Computed values

r2SCAN+rVV10 predicts that a (110)-oriented surface of ZnBeTe<sub>2</sub> (I-42d) has a surface energy of 0.5 J/m².